Simulation summary

1. monoclinic HfO₂, space group P21/c, doped with lead (3.12% of cation sites) and containing 1.56% compensating oxygen vacancies, 0 GPa, Hf₃₁PbO₆₃ quasirandom supercell, single configuration: r2SCAN+rVV10 effective coordination number (ECN) of Pb 5.3, mean Pb bond length 2.389 Å, effective coordination number (ECN) of Hf 6.7, mean Hf bond length 2.124 Å, effective coordination number (ECN) of O 3.4, mean O bond length 2.127 Å
2. monoclinic Hf₀.₅Zr₀.₅O₂, space group P21/c, doped with lead (6.25% of cation sites) and containing 3.12% compensating oxygen vacancies, 0 GPa, Hf₁₅Zr₁₅Pb₂O₆₂ quasirandom supercell, single configuration: r2SCAN+rVV10 effective coordination number (ECN) of Pb 5.0, mean Pb bond length 2.393 Å, effective coordination number (ECN) of Hf 6.6, mean Hf bond length 2.124 Å, effective coordination number (ECN) of Zr 6.5, mean Zr bond length 2.136 Å